formula  symmetry  theory  remark  effective mass of electrons [mₑ]
AuAsO4  C2/c  PBEsol  doubtful: it relaxed to a cell whose proportions differ from the given one's by over 8%  1.81
rhombohedral GeAs₂Te₄  R3̄m, rhombohedral  TASK  -  0.06
Ag2SiSTe2  Cmc21  mBEEF  -  0.18
monoclinic RbKScSbTe₄  P2/m, monoclinic  PBEsol  -  0.20
cubic Mg₂NbIr  F4̄3m, cubic  r²SCAN+rVV10  -  0.24
orthorhombic Zn₆Se₄TeS  C222, orthorhombic  OFR2  -  0.12
monoclinic Mg₄W₃TeO₁₆  C2, monoclinic  r2SCAN  -  1.65
monoclinic Ir₂BiSbSe₂  P2₁, monoclinic  PBEsol  -  0.26
monoclinic Mg₄HgPbSe₄Te₂  Cm, monoclinic  HSE06  doubtful  0.24
monoclinic Ba₄SrCaO₆  C2/m, monoclinic  r2SCAN  -  0.52
monoclinic Cd₄MgZn₃S₂Te₆  Cm, monoclinic  PBEsol  -  0.09
GaAl5P3Sb3  Pmm2  r2SCAN  -  0.34
monoclinic Mg₃Zn₃S₅Se  Cm, monoclinic  HSE12  -  0.22
Ga6AlInAs6Sb2  Pm  r²SCAN+D3(BJ)  doubtful: the gap is so narrow that the bands may be inverted  0.04
monoclinic KRbSnI₆  Pc, monoclinic  PBEsol+D3(BJ)  -  0.61
tetragonal BeCdSn₂As₄  I4̄2m, tetragonal  r2SCAN  doubtful: the gap is so narrow that the bands may be inverted  0.03
monoclinic HfPt₃S₈  C2/m, monoclinic  r²SCAN+D3(BJ)  doubtful: differences from other cells or methods may come from unequal k-meshes, smearings or other settings  0.38
Pb2Sn2Se2STe  Amm2  r²SCAN+rVV10+SOC  -  0.23
monoclinic Fr₂Zn₂Te₃  C2/m, monoclinic  r²SCAN+D3(BJ)  -  0.36
orthorhombic CaPtH₄  Immm, orthorhombic  HSE06  -  0.26
SnGeO3  R-3  r2SCAN  doubtful: differences from other cells or methods may come from unequal k-meshes, smearings or other settings  0.90
monoclinic WMoSe₂Te₂  C2/m, monoclinic  vdW-DF  doubtful  0.62
tetragonal Cs₂SbOF₅  I4mm, tetragonal  r²SCAN+D3(BJ)  -  0.77
monoclinic Cs₂Rb₂RhO₄  Cm, monoclinic  PBEsol  doubtful  5.68
orthorhombic Sc₄TeSe₃Cl₄  Fmm2, orthorhombic  LDA  -  1.50
rhombohedral CsCrSe₂  R3̄m, rhombohedral  r²SCAN+rVV10  -  0.43
tetragonal ZnCd₂HgTe₄  P4̄2m, tetragonal  vdW-DF-C09  -  0.03
tetragonal CsBr₂F  P4/mmm, tetragonal  PBEsol  -  0.35
BaGa2O4  Fd-3m  PBEsol+D3  -  0.27
triclinic AlGaBi₂V₄O₁₆  P1, triclinic  LAK  doubtful  2.57
monoclinic Y₂NiF₈  C2/m, monoclinic  r2SCAN  doubtful  7.44
Ga8Te5SeS2  Pm  rev-vdW-DF2  -  0.27